At the r²SCAN level, Mg2OsH6 [#225] shows an energy offset between the first and second valence bands of 0.00 eV.
At the r²SCAN level, h-BN-type ZnO shows an energy offset between the first and second valence bands of 0.00 eV.
At the r²SCAN level, CaSnN2 [#33] shows an energy offset between the first and second valence bands of 0.07 eV.
According to r²SCAN, Li5V2N5 [C2/m] has an energy offset between the first and second valence bands of 0.17 eV.
At the r2SCAN+rVV10 level, NaAgSn2Br6 [#146] shows an energy offset between the first and second valence bands of 0.51 eV.
At the r²SCAN level, NH4RbSO4 [#62] shows an energy offset between the first and second valence bands of 0.00 eV.
At the r2SCAN+rVV10 level, BaSc2Se4 [Cmcm] shows an energy offset between the first and second valence bands of 0.00 eV.
According to r2SCAN+rVV10, Cu2HfBr6 [#148] has an energy offset between the first and second valence bands of 0.00 eV.
According to r²SCAN, Li2BaGeSeS3 [#8] has an energy offset between the first and second valence bands of 0.34 eV.
According to r2SCAN+rVV10, C6H4Ag2N2O5 [#14] has an energy offset between the first and second valence bands of 0.00 eV.
At the r2SCAN+rVV10 level, C21H19N3O4 [#1] shows an energy offset between the first and second valence bands of 0.16 eV.
At the r2SCAN+rVV10 level, Pr3Au3Sb4 [#220] shows an energy offset between the first and second valence bands of 0.00 eV.
At the r2SCAN+rVV10 level, SbSeF [#156] shows an energy offset between the first and second valence bands of 1.31 eV.
At the r2SCAN+rVV10 level, Ra2Te3 [P-1] shows an energy offset between the first and second valence bands of 0.40 eV.
According to r²SCAN, HgAl2S4 [#227] has an energy offset between the first and second valence bands of 0.00 eV.
At the r2SCAN+rVV10 level, Ho2Se3 [#70] shows an energy offset between the first and second valence bands of 0.00 eV.
According to r²SCAN, Li6NBrCl2 [#12] has an energy offset between the first and second valence bands of 0.01 eV.
According to r²SCAN, LiTl3Mo2O8 [#186] has an energy offset between the first and second valence bands of 0.00 eV.
At the r2SCAN+rVV10 level, Cs4HgSb2 [R-3m] shows an energy offset between the first and second valence bands of 0.23 eV.
At the r2SCAN+rVV10 level, Tl2CeS2Br2 [#139] shows an energy offset between the first and second valence bands of 0.66 eV.
According to r2SCAN+rVV10, Ba2LaGaSe5 [#2] has an energy offset between the first and second valence bands of 0.09 eV.
At the r²SCAN level, MgTeO4 [#30] shows an energy offset between the first and second valence bands of 0.05 eV.
According to r2SCAN+rVV10, C17H11ClO2 [#4] has an energy offset between the first and second valence bands of 0.00 eV.
At the r²SCAN level, ordered Cs1.5Rb0.5TeO4 [#164] shows an energy offset between the first and second valence bands of 0.00 eV.
At the r2SCAN+rVV10 level, C15H17NO3 [#4] shows an energy offset between the first and second valence bands of 0.00 eV.
At the r2SCAN+rVV10 level, C30H12F6N2O2S4 [#2] shows an energy offset between the first and second valence bands of 0.11 eV.
According to r2SCAN+rVV10, C3H6O2 [Pnma] has an energy offset between the first and second valence bands of 0.00 eV.
At the r2SCAN+rVV10 level, ordered Na0.5Li0.5InCl2 [#1] shows an energy offset between the first and second valence bands of 0.55 eV.
At the r²SCAN level, AgMoO3F [#11] shows an energy offset between the first and second valence bands of 0.00 eV.
At the r²SCAN level, Sr2PtHfO6 [#12] shows an energy offset between the first and second valence bands of 0.01 eV.
According to r2SCAN+rVV10, LiTl2TbCl6 [#14] has an energy offset between the first and second valence bands of 0.00 eV.
At the r2SCAN+rVV10 level, K3Bi2ScTe6 [#12] shows an energy offset between the first and second valence bands of 0.12 eV.